DFT results

Al2ScYN4 (C2/m, #12), (001) plane strained biaxially by +1.5% by LDA -> calculated smallest valence-to-conduction band gap at the same k-point 1.515 eV
Zn2SSe (Pmc21) by HSE06 -> calculated smallest valence-to-conduction band gap at the same k-point 2.875 eV
AlSiS (R-3m, #166), (0001) plane strained biaxially by -0.75% by DD-PBE0 -> calculated smallest valence-to-conduction band gap at the same k-point 2.260 eV
SnIrTe (P2_1/c, #14), (001) plane strained biaxially by -3% by GAM (remark: doubtful: the gap is so narrow that the bands may be crossed or inverted) -> calculated smallest valence-to-conduction band gap at the same k-point 0.518 eV
sodalite-type MgO by HSE06 -> calculated smallest valence-to-conduction band gap at the same k-point 4.471 eV [experimental value: MgO (cubic, Fm-3m): band gap 7.5 eV]
Pt2RbKCs2C4 (Cm, #8), (010) plane strained biaxially by -3% by SCAN0 -> calculated smallest valence-to-conduction band gap at the same k-point 2.328 eV
Al2BP3 (I-4m2, #119), +2.25% [001]/[110] shear strain by r2SCANh -> calculated smallest valence-to-conduction band gap at the same k-point 1.887 eV
ZnBeS2 (R3m, #160), (0001) in-plane biaxial strain of +1.6%, no out-of-plane cell relaxation by r2SCAN-L -> calculated smallest valence-to-conduction band gap at the same k-point 3.458 eV
TiZrBa2N4 (P4mm, #99), (001) in-plane biaxial strain of +2.4%, no out-of-plane cell relaxation by HSE06 -> calculated smallest valence-to-conduction band gap at the same k-point 1.992 eV, energy difference ΔE with respect to the unstrained lattice 17.31 meV per atom, ⟨σ∥⟩ (tension positive) 6.459 GPa
Al3PAsSb (P3m1, #156) by r²SCAN -> calculated smallest valence-to-conduction band gap at the same k-point 1.137 eV
La3GaO6 (Cmc21), at 12 GPa by HSE06 -> calculated smallest valence-to-conduction band gap at the same k-point 5.852 eV
MgSrBaAs2 (Cmc2_1, #36) by HSE06 -> calculated smallest valence-to-conduction band gap at the same k-point 1.762 eV
AuC2N3 (Cmcm, #63), (001) plane strained biaxially by +2.4% by GW (G₀W₀@PBE) -> calculated smallest valence-to-conduction band gap at the same k-point 4.343 eV
Cd2Ge2P3Sb (C2, #5) by r2SCAN0 -> calculated smallest valence-to-conduction band gap at the same k-point 1.826 eV
Ga2B2P3Sb (R3m, #160) by HSEsol -> calculated smallest valence-to-conduction band gap at the same k-point 1.301 eV
Pt3Ti3Ge2Si (I-4m2, #119) by PBEsol -> calculated smallest valence-to-conduction band gap at the same k-point 1.087 eV